| crystal | space group | case | functional | result |
|---|---|---|---|---|
| Ir2TiSi | Cmcm | Ir-193 Moessbauer spectrometry | DFT-r2SCAN | isomer shift against Ir metal (Ir) 0.03 mm/s |
| V6IrAl | Amm2 | Ir-193 Moessbauer spectrometry | DFT-r2SCAN | isomer shift against Ir metal (Ir) 2.07 mm/s |
| Ir2TaSi | Cmcm | Ir-193 Moessbauer spectrometry | DFT-r2SCAN | isomer shift against Ir metal (Ir) 0.20 mm/s |
| WRuRhIr | Pmmm | Ir-193 Moessbauer spectrometry | DFT-r2SCAN | isomer shift against Ir metal (Ir) 0.96 mm/s |
| SrTiIr2Al | I-4m2 | Ir-193 Moessbauer spectrometry | DFT-r2SCAN | isomer shift against Ir metal (Ir) 2.22 mm/s |
| SnIr2Te6 | C2/m | 193Ir Mössbauer spectrum | r²SCAN+rVV10 | isomer shift against Ir metal (Ir) -0.70 mm/s |
| La2IrCuSn4 | Amm2 | Ir-193 Moessbauer spectrometry | DFT-r2SCAN | isomer shift against Ir metal (Ir) -0.38 mm/s |
| Ir2PtZn8 | Cmmm | Ir-193 Moessbauer spectrometry | DFT-r2SCAN | isomer shift against Ir metal (Ir) 0.27 mm/s |
| RhIrIn2 | Fm-3m | Ir-193 Moessbauer spectrometry | DFT-r2SCAN | isomer shift against Ir metal (Ir) -1.45 mm/s; quadrupole splitting (Ir) 0.00 mm/s |
| CaScTiIr2 | I-4m2 | Ir-193 Moessbauer spectrometry | DFT-r2SCAN | isomer shift against Ir metal (Ir) 2.80 mm/s |
| Rh6IrPd | P4/mmm | Ir-193 Moessbauer spectrometry | DFT-r2SCAN | isomer shift against Ir metal (Ir) 0.78 mm/s |
| WIr2Zn2 | Cmmm | Ir-193 Moessbauer spectrometry | DFT-r2SCAN | isomer shift against Ir metal (Ir) 0.34 mm/s |
| YIr2GaB | Cmcm | Ir-193 Moessbauer spectrometry | DFT-r2SCAN | isomer shift against Ir metal (Ir) 0.46 mm/s |
| Ti3IrAl2C | Fd-3m | Ir-193 Moessbauer spectrometry | DFT-r2SCAN | isomer shift against Ir metal (Ir) 1.19 mm/s |
| Y2Ir3Zn | R-3m | 193Ir Mössbauer spectrum | DFT-r2SCAN | isomer shift against Ir metal (Ir) 0.69 mm/s |
| RhIrCuGa | F-43m | Ir-193 Moessbauer spectrometry | DFT-r2SCAN | isomer shift against Ir metal (Ir) -0.95 mm/s; quadrupole splitting (Ir) 0.00 mm/s |
| La3Ir | Pnma | Ir-193 Moessbauer spectrometry | DFT-r2SCAN | isomer shift against Ir metal (Ir) 2.86 mm/s |
| Ag6IrCl12 | R-3 | Ir-193 Moessbauer spectrometry | r²SCAN+rVV10 | isomer shift against Ir metal (Ir) -1.37 mm/s |
| CaIrIn | Pnma | Ir-193 Moessbauer spectrometry | DFT-r2SCAN | isomer shift against Ir metal (Ir) 0.86 mm/s |
| Li2IrGa | F-43m | 193Ir Mössbauer spectrum | DFT-r2SCAN | isomer shift against Ir metal (Ir) 0.69 mm/s; quadrupole splitting (Ir) 0.00 mm/s |
| VRuIrZn | F-43m | Ir-193 Moessbauer spectrometry | DFT-r2SCAN | isomer shift against Ir metal (Ir) 0.37 mm/s; quadrupole splitting (Ir) 0.00 mm/s |
| Nd4MgIr | F-43m | 193Ir Mössbauer spectrum | DFT-r2SCAN | isomer shift against Ir metal (Ir) 2.61 mm/s |
| Ca2BiIrO6 | P2_1/c | Ir-193 Moessbauer spectrometry | DFT-r2SCAN | isomer shift against Ir metal (Ir) -0.33 mm/s |
| IrPt3 | R-3m | Ir-193 Moessbauer spectrometry | DFT-r2SCAN | isomer shift against Ir metal (Ir) -0.34 mm/s |
| GeIrTe4 | C2/m | 193Ir Mössbauer spectrum | r²SCAN+rVV10 | isomer shift against Ir metal (Ir) -0.67 mm/s |
| Ca2Ir2Al | C2/c | Ir-193 Moessbauer spectrometry | DFT-r2SCAN | isomer shift against Ir metal (Ir) 1.55 mm/s |
| RuIr | Pmma | 193Ir Mössbauer spectrum | DFT-r2SCAN | isomer shift against Ir metal (Ir) 0.70 mm/s |
| AgIrS2 | P21/m | 193Ir Mössbauer spectrum | DFT-r2SCAN | isomer shift against Ir metal (Ir) -0.48 mm/s |
| Ba14SrIr | Imm2 | 193Ir Mössbauer spectrum | DFT-r2SCAN | isomer shift against Ir metal (Ir) 2.16 mm/s |
| Ca2IrSn2 | C2/m | Ir-193 Moessbauer spectrometry | DFT-r2SCAN | isomer shift against Ir metal (Ir) 0.14 mm/s |
| Ni3Ir | P6_3/mmc | Ir-193 Moessbauer spectrometry | DFT-r2SCAN | isomer shift against Ir metal (Ir) 0.60 mm/s |
| Ti3Ir2Zn3 | P-62m | Ir-193 Moessbauer spectrometry | DFT-r2SCAN | isomer shift against Ir metal (Ir) 2.14 mm/s |